DFT results

Sc12Co6Al (space group Im-3), (211) surface by r2SCAN meta-GGA => surface energy γ 1.56 J m-2